Computed values

Task: estimate the optB88-vdW//rev-vdW-DF2 result for RhCl(CO)2* dissociation into RhCl(CO)* and CO* on Si-precovered Rh(211) (3.7 Si/nm²) (in-plane cell area 1.07 nm²) (remark: the same calculation in rev-vdW-DF2 missed its lab check on clean surfaces' barriers).
Answer: transition-state energy referenced to the vapor-phase reactant -4.33 eV

Q: What does transition-state theory on RPBE//r²SCAN+rVV10 give for the reaction O-Co(iPr-amd)* + H2O → O-Co(OH)* + HiPr-amd (co-reactant's ligand exchange; following O-H* + Co(iPr-amd)2 → O-Co(iPr-amd)* + HiPr-amd; the grafted Co is bonded to one O and one OH of the surface; iPr-amd = N,N'-diisopropylacetamidinato) on hydroxylated α-cristobalite SiO2(101) with 4.9 single silanols per nm² (A = 1.63 nm² per surface cell) (remark: r2SCAN+rVV10 missed its lab check on barriers; a lower path may exist; the products lie above the transition state; the reference surface isn't in its lowest form; the reference surface relaxed to a lower form)?
A: The log₁₀ of the first-order rate constant for reaction from the adsorbed state, in s⁻¹, at 100 °C is 11.8, the log₁₀ of the first-order rate constant for reaction from the adsorbed state, in s⁻¹, at 200 °C is 12.0 and the log₁₀ of the first-order rate constant for reaction from the adsorbed state, in s⁻¹, at 300 °C is 12.1.